DFT results

formula, system, theory, remark, result
oxygen vacancy with an added hydrogen atom near the interface of Al2SiO5 deposited on GaN(0001), "a-Al2SiO5/GaN(0001) Ga-face, interface 1, 0.8 Å into the a-Al2SiO5", DFT (r2SCAN), one site in one model; the passivant doesn't stay bonded at the defect; this method missed its lab check, "d(O-H), q = +3 0.983 Å; harmonic O-H bond-stretching frequency, q = +3 3394 1/cm; anharmonic O-H stretch LVM frequency, charge state +3 3136 1/cm; harmonic ω(O-D) at charge state +3 2471 1/cm; anharmonic stretch wavenumber of the O-D bond, charge +3 2334 1/cm"
"O-vacancy defect with NH added, near the a-SiO2/a-InGaZnO4 heterointerface", 3.3 Å from interface 1 on the amorphous InGaZnO4 side, DFT (r2SCAN), one site in one model; the passivant doesn't stay bonded at the defect; its depth differs with its charge; this method missed its lab check, "d(O-H), q = +6 0.970 Å; harmonic O-H bond-stretching frequency, q = +6 3710 1/cm; anharmonic O-H stretch LVM frequency, charge state +6 3540 1/cm; harmonic ω(O-D) at charge state +6 2701 1/cm; anharmonic stretch wavenumber of the O-D bond, charge +6 2610 1/cm"